PbAg2ZrTe4 (Cmm2), on the lattice of BaAg2ZrTe4 | DFT-PBE | electron effective mass: 1.60 m₀